Calculations on RhV<sub>4</sub> (#12) with PBEsol (remark: without LO-TO splitting) yield a top optical phonon of 301 cm-1.
Calculations on S<sub>3</sub>Ta<sub>2</sub> (#182) with r2SCAN+SOC yield a density of states within about 0.4 eV of the Fermi level of 0.438 states/eV per atom.
Calculations on the (001) surface of Zr2Sn (Pnma) (18.2 Å film) with HSE06 yield a calculated band gap of 0.0 eV.
Calculations on substitutional niobium on the zirconium site in Au<sub>3</sub>Cu<sub>2</sub>Zr<sub>3</sub> (#189) (1 in 9) with PET-OMAD-S (machine-learned potential) yield a substitution energy of 1.2 eV.
Calculations on substitutional manganese on the iron site in Au<sub>2</sub>FePd<sub>5</sub> (#139) (1 in 4) with HISS (remark: doubtful: the cells may be in different spin or electronic states, so their differences needn't come from the stated change) yield a net spin moment of the cell of 0.118 μB.
Calculations on P substituting for Ge in α-cristobalite GeO2 (P41212) (1 in 8) with r2SCAN+rVV10 yield a substitution energy of 0.2 eV.
With PBEsol, we obtain for the (11-20) surface plane of Co<sub>2</sub>La<sub>6</sub>Pd (#162) (7.0 Å film) a work function of 2.7 eV.
Calculations on LaRhSi<sub>2</sub> (#11) with HSE06 yield a density of states within about 0.4 eV of the Fermi level of 0.449 states/eV per atom.
Calculations on AcO<sub>6</sub>OsRb<sub>2</sub> (#225) with SevenNet-l3i5 (machine-learned potential) yield a shear modulus (Hill average) of 45.73 GPa, a Young's modulus (Hill average) of 117.8 GPa, an elastic constant C11 of 177.7 GPa, an elastic constant C12 of 50.38 GPa, an elastic constant C44 of 36.55 GPa and a Poisson's ratio (Hill average) of 0.288.
With HSE12s, we obtain for the (110) surface plane of tetragonal Zr4CoAg (P4/mmm) (6.8 Å thick film) a calculated band gap of 0.0 eV.
With r2SCAN+SOC, we obtain for SbZr<sub>2</sub> (#139) a density of states within about 0.2 eV of the Fermi level of 0.645 states/eV per atom.
Calculations on the (100) surface plane of CoHfSi<sub>2</sub>Zr (#119) (5.7 Å film) with HSE06 yield a density of states within about 0.2 eV of the Fermi level of 0.281 states/eV per atom, a spin polarisation near the Fermi level of 31.98 % and a largest spin moment on one atom of 1.710 μB.
With LDA, we obtain for Cs<sub>2</sub>RbS<sub>2</sub>Se<sub>2</sub>Ta (#42) an energy of formation of -1.4 eV/atom.
With HISS, we obtain for substitutional chromium on the iron site in Br<sub>4</sub>FeLi<sub>2</sub> (#65) (1 in 4) a net spin moment of the cell of 16 μB and a largest spin moment on one atom of 3.740 μB.
With PBEsol, we obtain for a (11-20)-oriented film of BaCuGeSr (about 9 Å thick (on the ordered crystal's own axes), with La for the outermost Ba) a mean distance to the nearest neighbour of 2.736 Å, a height between the outermost atoms of 6.466 Å and a distance from a replaced site to the nearest atom of the rest of the film of 2.900 Å.
With rVV10, we obtain for a sheet of Zr3S2Se4 (C2/m) (2 layers) an ionization energy of 5.9 eV.
Calculations on the (010) surface plane of ordered Mg<sub>0.5</sub>Zn<sub>0.5</sub>S (#62) (7.3 Å film) with HISS (remark: doubtful: it includes the strain energy of another functional's geometry) yield a surface energy of 0.4 J/m2.
With HSE06, we obtain for La substituting for Ba in Ba3Pt4Sn4 (I-42m) (1 in 9) a density of states within about 0.4 eV of the Fermi level of 0.520 states/eV per atom.
Calculations on GaGdNi (#189) with PBEsol yield a net moment of 2.4 μB/atom.
Calculations on a neutral Cu-on-Ge antisite in Cu3Ge (P63/mmc) (24-atom cell, Cu-rich) with MACE-MPA-0 (machine-learned potential) yield a defect formation energy of 0.0 eV.
With HISS, we obtain for the (010) surface plane of Ag<sub>2</sub>AuF<sub>6</sub>Ga (#12) (4.3 Å film) a calculated band gap of 4.2 eV.
With HSE06, we obtain for the (100) surface plane of BiCa<sub>2</sub>CdSb (#36) (7.0 Å film) a calculated smallest direct gap of 0.583 eV.
With r2SCAN, we obtain for a neutral tin-site vacancy (site 2 of 2) in CaSe<sub>5</sub>Sn<sub>4</sub> (#71) (30-atom cell, from the pure elements) a defect formation energy of 0.6 eV.
With HISS, we obtain for neutral iodine on the chlorine site (1-fold site) in ICl (iodine monochloride) (#8) (32-atom cell) a calculated widest gap near the Fermi level of 2.889 eV and a calculated gap between filled and empty levels of 2.889 eV.
Calculations on CoGaNiTi (#216) with AM05 (remark: doubtful: it includes the strain energy of another functional's geometry) yield an energy of formation of -0.5 eV/atom.
With RS-DDH, we obtain for AsRhZr (#216) a calculated widest gap near the Fermi level of 1.605 eV and a calculated gap between filled and empty levels of 1.605 eV.
With r2SCAN+SOC, we obtain for a neutral copper-site vacancy in AuCu<sub>2</sub>Mg (#123) (32-atom cell, from the pure elements) (remark: doubtful: it includes the strain energy of another functional's geometry) a defect formation energy of 0.5 eV.
Calculations on the (110) surface plane of PdPtTe<sub>4</sub> (#12) (7.9 Å film) with HSE06 yield a calculated band gap of 0.0 eV.
Calculations on ordered Ge<sub>0.1875</sub>Si<sub>0.8125</sub> (#1) with HSE06 yield a calculated widest gap near the Fermi level of 1.000 eV and a calculated gap between filled and empty levels of 1.000 eV.
With PBEsol, we obtain for substitutional silver on the gold site in AuBaGeZn<sub>2</sub> (#107) (1 in 5) a density of states within about 0.4 eV of the Fermi level of 0.385 states/eV per atom.
With optB86b-vdW, we obtain for the (100) surface plane of FeNbNi<sub>2</sub> (#139) (9.0 Å film) a work function of 4.5 eV.
With r2SCAN, we obtain for CrRu<sub>2</sub>V (#123) a net moment of 0.7 μB/atom.